First-principles data

Within r²SCAN+U, NiRhBO<sub>5</sub> (P-1) is found to have an average QTAIM charge of Ni of 1.40 e, an average QTAIM charge of Rh of 1.79 e, an average QTAIM charge of B of 2.42 e and an average QTAIM charge of O of -1.12 e.

Within DFT-r2SCAN, YPd<sub>15</sub>Sb<sub>4</sub> (P4/mmm) is found to have an average QTAIM charge of Y of 1.74 e, an average QTAIM charge of Pd of -0.28 e and an average QTAIM charge of Sb of 0.62 e.

Within DFT-r2SCAN, Mn2CoRu (P4/mmm) is found to have an average QTAIM charge of Mn of 0.56 e, an average QTAIM charge of Co of -0.46 e and an average QTAIM charge of Ru of -0.66 e.

ErNiAl<sub>4</sub> (Cmcm) was studied in DFT-r2SCAN, where its average QTAIM charge of Er equals 1.42 e, its average QTAIM charge of Ni equals -3.73 e and its average QTAIM charge of Al equals 0.58 e.